First-principles data

initially bare 4H-SiC(11-20), after adsorbing 18.6 F per nm², reaction F(g) → F(surface), 1.07 nm² cell by rev-vdW-DF2//r2SCAN+rVV10 (remark: r2SCAN+rVV10 missed its lab check on metals; a rebuilt layer, which a real surface needn't reach) -> mean reaction energy (from zero up to this coverage) -5.19 eV
I adsorbed on clean Si(111)-2×2 (adatom and rest-atom structure), 10.4 atoms/nm², reaction I(g) → I(surface), 1.53 nm² surface cell by RPBE//r2SCAN+rVV10 (remark: r2SCAN+rVV10 missed its lab check on metals; a rebuilt layer, which a real surface needn't reach) -> mean reaction energy (from zero up to this coverage) -1.78 eV
Ge(100)-(2×1), with one OH and one H on each dimer, and every OH on the same side of the row, after replacing 1.6 OH per nm² by F, reaction OH(surface) + HF(g) → F(surface) + H2O(g), 1.28 nm² cell by HSE06//r2SCAN+rVV10 (remark: r2SCAN+rVV10 missed its lab check on metals) -> mean reaction energy (from zero up to this coverage) -0.29 eV, mean reaction energy (from 0.8 per nm² up to this coverage) -0.29 eV
initially bare monoclinic WO3(001), after replacing 5.5 O per nm² by 2 Br each, reaction O(surface) + 2 HBr(g) → 2 Br(surface) + H2O(g), 1.08 nm² cell by rev-vdW-DF2//r2SCAN+rVV10 (remark: not checked against measurements; a rebuilt layer, which a real surface needn't reach) -> mean reaction energy (from zero up to this coverage) -0.24 eV, mean reaction energy (from 3.7 per nm² up to this coverage) 0.80 eV
clean Mo(100) surface after uptake of 15.2 Br atoms/nm², reaction HBr(g) → Br(surface) + 1/2 H2(g), 0.79 nm² surface cell by rev-vdW-DF2//r2SCAN+rVV10 (remark: r2SCAN+rVV10 missed its lab check; a rebuilt layer, which a real surface needn't reach; r2SCAN+rVV10's magnetism here may be an artefact) -> mean reaction energy (from zero up to this coverage) -1.33 eV
initially bare hexagonal La2O3(0001), after replacing 3.3 O per nm² by 2 Br each, reaction O(surface) + 2 HBr(g) → 2 Br(surface) + H2O(g), 1.20 nm² cell by r2SCAN+rVV10 (remark: not checked against measurements; a rebuilt layer, which a real surface needn't reach) -> mean reaction energy (from zero up to this coverage) -3.06 eV, mean reaction energy (from 1.7 per nm² up to this coverage) -3.26 eV
initially clean HfN(100) after adsorption of 4.9 F atoms per nm², reaction 1/2 F2(g) → F(surface), 0.81 nm² surface cell by RPBE//r2SCAN+rVV10 (remark: not checked against measurements; r2SCAN+rVV10's magnetism here may be an artefact) -> mean reaction energy (from zero up to this coverage) -4.92 eV, mean reaction energy (from 2.5 per nm² up to this coverage) -4.88 eV
restructured form of adsorbate-free C54-TiSi2(001) after adsorbing 7.7 Br per nm², reaction Br(g) → Br(surface), 1.57 nm² surface cell by r2SCAN+rVV10 (remark: not checked against measurements; a rebuilt layer, which a real surface needn't reach) -> mean reaction energy (from zero up to this coverage) -3.28 eV
initially bare tetragonal SrTiO3(001), SrO-ended, after adsorbing 9.9 HF per nm², reaction HF(g) → HF(surface, split or whole), 1.21 nm² cell by RPBE//r2SCAN+rVV10 (remark: not checked against measurements; a rebuilt layer, which a real surface needn't reach) -> mean reaction energy (from zero up to this coverage) -1.39 eV, mean reaction energy (from 7.4 per nm² up to this coverage) -1.03 eV
initially clean ZrN(100) after adsorption of 9.5 Br atoms per nm², reaction Br(g) → Br(surface), 0.84 nm² surface cell by rev-vdW-DF2//r2SCAN+rVV10 (remark: not checked against measurements) -> mean reaction energy (from zero up to this coverage) -3.37 eV
initially bare NbN(100), after replacing 10.3 N per nm² by O, reaction N(surface) + H2O(g) + 1/2 H2(g) → O(surface) + NH3(g), 0.78 nm² cell by r2SCAN+rVV10 (remark: not checked against measurements; a rebuilt layer, which a real surface needn't reach) -> mean reaction energy (from zero up to this coverage) -0.48 eV, mean reaction energy (from 7.7 per nm² up to this coverage) -0.53 eV
initially bare Al(100), after adsorbing 9.4 Br per nm², reaction HBr(g) → Br(surface) + 1/2 H2(g), 1.27 nm² cell by rev-vdW-DF2//r2SCAN+rVV10 (remark: r2SCAN+rVV10 missed its lab check; a rebuilt layer, which a real surface needn't reach) -> mean reaction energy (from zero up to this coverage) -1.38 eV
clean Rh(100) surface after uptake of 3.5 I atoms/nm², reaction HI(g) → I(surface) + 1/2 H2(g), 1.15 nm² surface cell by rev-vdW-DF2//r2SCAN+rVV10 (remark: r2SCAN+rVV10 missed its lab check; r2SCAN+rVV10's magnetism here may be an artefact) -> mean reaction energy (from zero up to this coverage) -2.64 eV
clean C(100)-(2×1) surface of diamond, with symmetric dimers, after uptake of 15.8 Cl atoms/nm², reaction 1/2 Cl2(g) → Cl(surface), 1.01 nm² surface cell by RPBE//r2SCAN+rVV10 (remark: r2SCAN+rVV10 missed its lab check on metals; a rebuilt layer, which a real surface needn't reach; r2SCAN+rVV10's magnetism here may be an artefact) -> mean reaction energy (from zero up to this coverage) -0.62 eV, mean reaction energy (from 11.9 per nm² up to this coverage) -0.36 eV
initially clean InP(110) after adsorption of 1.4 Br atoms per nm², reaction Br(g) → Br(surface), 1.47 nm² surface cell by rev-vdW-DF2//r2SCAN+rVV10 (remark: r2SCAN+rVV10 missed its lab check on metals) -> mean reaction energy (from zero up to this coverage) -2.58 eV
hydroxylated monoclinic ZrO2(001) with 7.5 μ-OH per nm², after adsorbing 7.5 HF/nm², reaction HF(g) → HF(surface, split or whole), 1.07 nm² surface cell by rev-vdW-DF2//r2SCAN+rVV10 (remark: not checked against measurements; a rebuilt layer, which a real surface needn't reach) -> mean reaction energy (from zero up to this coverage) -1.30 eV, mean reaction energy (from 5.6 per nm² up to this coverage) -1.17 eV
GaN(10-10), with one F on each top Ga and one H on each top N, after replacing 2.0 N per nm² by 3 F each, reaction N(surface) + 3 HF(g) → 3 F(surface) + NH3(g), 0.99 nm² cell by rev-vdW-DF2//r2SCAN+rVV10 (remark: not checked against measurements; a rebuilt layer, which a real surface needn't reach) -> mean reaction energy (from zero up to this coverage) -1.09 eV, mean reaction energy (from 1.0 per nm² up to this coverage) -1.60 eV
anatase TiO2(001), initially without adsorbates, modified by swapping 10.9 O per square nanometre for 2 F apiece, reaction O(surface) + 2 HF(g) → 2 F(surface) + H2O(g), 1.28 nm² surface cell by (RPA+rSE)@PBEsol//r2SCAN+rVV10 (remark: not checked against measurements; a rebuilt layer, which a real surface needn't reach; rSE may overbind here; the starting surface has a lower form) -> mean reaction energy (from zero up to this coverage) -1.60 eV
clean Ir(100) surface after uptake of 6.8 N atoms/nm², reaction NH3(g) → N(surface) + 3/2 H2(g), 1.18 nm² surface cell by rev-vdW-DF2//r2SCAN+rVV10 (remark: r2SCAN+rVV10 missed its lab check) -> mean reaction energy (from zero up to this coverage) 0.65 eV
initially bare rutile GeO2(110), after replacing 2.8 O per nm² by S, reaction O(surface) + 1/2 S2(g) → S(surface) + 1/2 O2(g), 1.07 nm² surface cell by rev-vdW-DF2//r2SCAN+rVV10 (remark: not checked against measurements; sensitive to the slab's thickness) -> mean reaction energy (from zero up to this coverage) 1.74 eV